| Compound | System | Method | Remark | Stretching force constant between W and Si (the 4 nearest Si) [eV/Å²] |
|---|---|---|---|---|
| c-Si | substitutional W impurity (WSi), defect charge -1, spin magnetic moment 1 μB | HSE06 | from a small supercell, whose images affect the defect strongly; the force constants are rough | 11.6 |